According to HISS, AlCuBe₂Te₄ [I-42m, tetragonal] (1.5 GPa) (remark: without LO-TO splitting) has a top zone-centre optical mode of 498 1/cm.